compound, symmetry, case, theory, theoretical band gap [eV]
rubidium beryllium fluoride (RbBeF3), "P212121, No. 19", "(001) surface, 12.5 Å thin film", HSEsol, 8.4
In2Ga2N3As, P3m1, -, hybrid DFT (HSE06), 0.0
Cu2GeTeSe2, "Cmc21, No. 36", -, DFT (r2SCAN), 0.2
Ba6Sr5Ca intermetallic, "C2/m, No. 12", -, DFT (r2SCAN), 0.0
LaCoPoO6, "P312, No. 149", -, HISS, 3.2
Ag7AuCuSn2 intermetallic, "Cm, No. 8", -, WC, 0.0
Zr5AlPb2, I4/mcm, -, DFT (LDA), 0.0
In4AlSb5, I-4m2, "(100) surface, 9.1 Å film", r²SCAN+rVV10, 1.0
Co5Pt4 intermetallic, -, "(110)-oriented slab, approx. thickness: 11 Å, orientation: {100} (parent cubic basis), substitution: Ni for outermost Co", hybrid DFT (HSE06), 0.0
rubidium scandium sulfide (RbScS2), -, "(11-20)-oriented slab, about 10 Å thick, with sodium in place of the outermost rubidium", DFT (PBEsol), 1.4
Ga6P2As3Sb, "Pmm2, No. 25", -, HSE12s, 1.1
La2I5, P21/m, "(110) surface, 7.7 Å film", hybrid DFT (HSE06), 0.9
Ta3Nb4Co6 intermetallic, "R-3m, No. 166", -, hybrid DFT (HSE06), 0.0
RhNi3 intermetallic, "P63/mmc, No. 194", -, v2-sregTM, 0.0
CoSbP, P21/c, -, hybrid DFT (HSE06), 0.4
ordered Hf0.6Ti0.4S2, "C2/m, No. 12", "two-dimensional structure, 2-layer slab", HISS, 1.7